DFT results

compound & space group & theory & free-carrier plasma frequency [eV] & root mean square (RMS) electron velocity on the Fermi surface [×10⁵ m/s] & ρλ [×10⁻¹⁶ Ω m²] & minimum plasma frequency [eV] & maximum Drude plasma frequency [eV] & ρλ product along the best axis [×10⁻¹⁶ Ω m²] \\
\hline
LaNiSb & P-6m2, no. 187 & r2SCAN meta-GGA & 2.35 & 2.93 & 31.6 & 2.03 & 2.50 & 26.7 \\
I$_{8}$LiV$_{3}$ & R-3m, no. 166 & r²SCAN+U+rVV10 & 0.52 & 0.87 & 166 & 0.51 & 0.54 & 157 \\
Sc6P2O & P21/c & r2SCAN meta-GGA & 1.44 & 1.34 & 34.6 & 1.33 & 1.53 & 29.9 \\
Si$_{3}$Ti$_{4}$V & I4/mcm, no. 140 & r2SCAN meta-GGA & 2.53 & 2.33 & 19.2 & 1.96 & 3.39 & 11.5 \\